1. initially bare monoclinic HfO2(-111), then modified (added HCl: 10.7 per nm²), recoil ejection of HCl from the surface, kick along the outward normal to the group HCl as a whole, which has no covalent bonds to the surface and whose Cl lies 2.95 Å below the highest atom, 1.31 nm² cell at 0 K, one trajectory after a recoil of 0.4301 eV: r²SCAN molecular dynamics (remark: may be off, as the trajectory didn't conserve energy well) perpendicular kinetic energy E⊥ of HCl at 292.3 fs 0.17 eV, perpendicular kinetic energy E⊥ of HCl at 347.8 fs 0.15 eV, perpendicular kinetic energy E⊥ of HCl at 406.3 fs 0.13 eV